| formula | space group | theory | remark | electronic thermal conductivity from the Wiedemann–Franz law at 300 K [W/m·K] | B/G ratio | longitudinal speed of sound [km s⁻¹] | sound velocity v$_{T}$ (shear mode) [km s⁻¹] | average speed of sound [km s⁻¹] | θ$_{D}$ [K] | minimum phonon thermal conductivity [W/m·K] |
|---|---|---|---|---|---|---|---|---|---|---|
| Au2SmSi2 | I4/mmm | r²SCAN | metallic, and in good metals electrons carry most of the heat | 46 | 2.32 | 4.31 | 2.25 | 2.52 | 283 | 0.70 |